Calculated properties

Formula  Symmetry  Case  Functional  Remark  Result  experiment
iron monosilicide  #198  with the lattice vectors of RuSi  DFT-LDA  -  average DOS within approximately ±0.2 eV of the Fermi level 1.090 states/eV per atom; spin polarisation in the vicinity of the Fermi level -45.00 %; largest local spin magnetic moment μ_spin 0.984 μB  -
HfPtNi2Si4  Pm  -  r²SCAN  -  average DOS within approximately ±0.2 eV of the Fermi level 0.384 states/eV per atom  -
NaCl-type erbium arsenide  -  -  WC  not the ground state; doubtful: the run may have ended in a false, metastable or unconverged electronic or spin state  average DOS within approximately ±0.2 eV of the Fermi level 8.558 states/eV per atom; average band velocity magnitude at EF 0.359 10⁵ m/s; spin polarisation in the vicinity of the Fermi level -95.66 %  -
ordered FeSe0.5Te0.5  #129  +3% axial strain along [110] at fixed cross-section  PBE+D3(BJ)  -  average DOS within approximately ±0.2 eV of the Fermi level 0.758 states/eV per atom; spin polarisation in the vicinity of the Fermi level 21.01 %; largest local spin magnetic moment μ_spin 1.882 μB; energy relative to the unstrained structure 7.479 meV per atom; longitudinal stress in uniaxial tension (+) or compression (−) 4.080 GPa  -
Co2RhTa  #123  -  GGA-PBE  -  average DOS within approximately ±0.2 eV of the Fermi level 0.879 states/eV per atom; average band velocity magnitude at EF 2.984 10⁵ m/s; intraband plasma frequency ωp (isotropic average) 4.500 eV; free-carrier plasma energy in the ab plane 4.446 eV; Drude plasma frequency for light polarized along c 4.606 eV; ρ0λ averaged over transport directions 9.973 10⁻¹⁶ Ω m²  -
AgTiHf  #107  biaxially strained by -0.5% in the (100) plane  GGA-PBEsol  -  average DOS within approximately ±0.2 eV of the Fermi level 0.495 states/eV per atom; average band velocity magnitude at EF 4.060 10⁵ m/s; energy relative to the unstrained structure 0.630 meV per atom; average in-plane stress (tensile positive) -1.022 GPa  -
PdHgPb4  I422  +1% uniaxial strain along [001]  rSCAN  -  average DOS within approximately ±0.2 eV of the Fermi level 0.395 states/eV per atom  -
ordered Zr0.5Ti0.5Si0.5Ge0.5  #6  under 3 GPa pressure  GGA-PBEsol  -  average DOS within approximately ±0.2 eV of the Fermi level 0.263 states/eV per atom  -
ordered MnSe0.5Te0.5  #156  -  GGA-PBE  not the ground state; doubtful  average DOS within approximately ±0.2 eV of the Fermi level 0.246 states/eV per atom; spin polarisation in the vicinity of the Fermi level -37.53 %  -
NiCoRu  #156  -  GGA-PBEsol  -  average DOS within approximately ±0.2 eV of the Fermi level 1.436 states/eV per atom; average band velocity magnitude at EF 2.987 10⁵ m/s; spin polarisation in the vicinity of the Fermi level -19.95 %; largest local spin magnetic moment μ_spin 1.325 μB  -
ordered W0.5Mo0.5N  #44  biaxially strained by -1.6% in the (010) plane  r²SCAN  -  average DOS within approximately ±0.2 eV of the Fermi level 0.422 states/eV per atom; energy relative to the unstrained structure 10.15 meV per atom; average in-plane stress (tensile positive) -9.992 GPa  -
Sn2Ni3Sb2  #12  biaxially strained by -1% in the (001) plane  r²SCAN  -  average DOS within approximately ±0.2 eV of the Fermi level 0.389 states/eV per atom; energy relative to the unstrained structure 1.961 meV per atom; average in-plane stress (tensile positive) -1.766 GPa  -
ordered Sn0.375Si0.125Ge0.5  #215  biaxially strained by -2.4% in the (001) plane  GGA-PBEsol  -  average DOS within approximately ±0.2 eV of the Fermi level 0.031 states/eV per atom; energy relative to the unstrained structure 10.11 meV per atom; average in-plane stress (tensile positive) -2.529 GPa  -
Pt  Fm-3m  -  r²SCAN  -  average DOS within approximately ±0.2 eV of the Fermi level 1.749 states/eV per atom; average band velocity magnitude at EF 4.361 10⁵ m/s; Hill shear modulus 51.74 GPa; isotropic Young's modulus in the Voigt–Reuss–Hill (VRH) scheme 146.0 GPa; elastic stiffness coefficient c11 331.5 GPa; elastic stiffness coefficient c12 243.6 GPa  shear modulus = 61 GPa (fcc, commercial purity), Young's modulus = 168 GPa (fcc), C11 = 346.7 GPa (cubic, single crystal), C12 = 250.7 GPa (cubic, single crystal)
ordered Ti0.5Hf0.5Se2  #164  -  GGA-PBEsol  -  average DOS within approximately ±0.2 eV of the Fermi level 0.198 states/eV per atom  -
MnP-type platinum silicide  -  biaxially strained by -1.5% in the (001) plane  GGA-PBE  -  average DOS within approximately ±0.2 eV of the Fermi level 0.241 states/eV per atom  -
Nb2W5  C2/m  +2% uniaxial strain along [100]  GGA-PBE  -  average DOS within approximately ±0.2 eV of the Fermi level 0.431 states/eV per atom  -
CuAg2Co  #10  biaxially strained by -0.8% in the (010) plane  GGA-PBEsol  -  average DOS within approximately ±0.2 eV of the Fermi level 0.927 states/eV per atom; average band velocity magnitude at EF 2.910 10⁵ m/s; spin polarisation in the vicinity of the Fermi level -68.98 %; largest local spin magnetic moment μ_spin 1.664 μB; energy relative to the unstrained structure 1.674 meV per atom  -
Sc2PdO3S  P-6m2  -  LDA+U  -  average DOS within approximately ±0.2 eV of the Fermi level 0.484 states/eV per atom  -
Hf2Si3C3Sn2  R3m  -  DFT-LDA  -  average DOS within approximately ±0.2 eV of the Fermi level 0.320 states/eV per atom  -
SiPdGe  P4/nmm  -  r²SCAN  -  average DOS within approximately ±0.2 eV of the Fermi level 0.557 states/eV per atom  -
Ru2Nb  #227  -  rev-vdW-DF2  -  average DOS within approximately ±0.2 eV of the Fermi level 1.229 states/eV per atom  -
Sr2Pd2In  C2/c  +4.5% biaxial strain in the (100) plane  DFT-LDA  -  average DOS within approximately ±0.2 eV of the Fermi level 0.482 states/eV per atom  -
NbZrSr2O6  #25  -  DFT-LDA  -  average DOS within approximately ±0.2 eV of the Fermi level 0.212 states/eV per atom  -
ordered HfSe1.5Te0.5  #156  -  PBE+D3(BJ)  -  average DOS within approximately ±0.2 eV of the Fermi level 0.174 states/eV per atom; intraband plasma frequency ωp (isotropic average) 1.891 eV; free-carrier plasma energy in the ab plane 2.279 eV; ρ0λ averaged over transport directions 65.61 10⁻¹⁶ Ω m²; basal-plane ρλ 46.08 10⁻¹⁶ Ω m²  -
Ga3PbCo3Mn  #146  biaxially strained by +2% in the (0001) plane  GGA-PBEsol  -  average DOS within approximately ±0.2 eV of the Fermi level 0.523 states/eV per atom; spin polarisation in the vicinity of the Fermi level -21.48 %; largest local spin magnetic moment μ_spin 3.059 μB; energy relative to the unstrained structure 3.800 meV per atom; average in-plane stress (tensile positive) 1.649 GPa  -
indium bismuthide  #216  (110) plane strained biaxially by -2.4%, remaining dimensions unchanged  optB88-vdW  doubtful  average DOS within approximately ±0.2 eV of the Fermi level 0.103 states/eV per atom  -
MoTiSeS  #156  uniaxially strained by -1.5% along [11-20]  GGA-PBEsol  -  average DOS within approximately ±0.2 eV of the Fermi level 0.683 states/eV per atom; average band velocity magnitude at EF 3.833 10⁵ m/s; energy relative to the unstrained structure 2.082 meV per atom; longitudinal stress in uniaxial tension (+) or compression (−) -2.830 GPa  -
Ni2PtPd  #65  -  LDA (VWN)  -  average DOS within approximately ±0.2 eV of the Fermi level 1.738 states/eV per atom; average band velocity magnitude at EF 2.455 10⁵ m/s; spin polarisation in the vicinity of the Fermi level -49.41 %; largest local spin magnetic moment μ_spin 0.631 μB  -
SrCaAl4Si4  P2/m  -3% biaxial strain in the (001) plane, other dimensions held  RPBE  doubtful  average DOS within approximately ±0.2 eV of the Fermi level 0.091 states/eV per atom  -
GeSb2S4  R-3m  -  rVV10  -  average DOS within approximately ±0.2 eV of the Fermi level 0.429 states/eV per atom  -
Ba2Si3  #44  with the lattice vectors of Ba2Ge3  r²SCAN  -  average DOS within approximately ±0.2 eV of the Fermi level 0.576 states/eV per atom  -